Calculations on a surface Ge atom (bonded to 3 Ge, and to C of the adsorbate; 0.5 Å below the adsorbate-free surface's top heavy atom) beside the adsorbed product of the step MgCp2 → Mg(C5H5)* + C5H5* on bare Ge(100), with buckled dimers (p(2×2)) (coverage 0.78 per nm²) with r2SCAN+rVV10 (remark: the product may have lower forms) yield a length of the shortest germanium–germanium bond of 2.43 Å, a longest Ge–Ge bond length of 2.53 Å and a Ge–C(ads) bond length of 2.23 Å.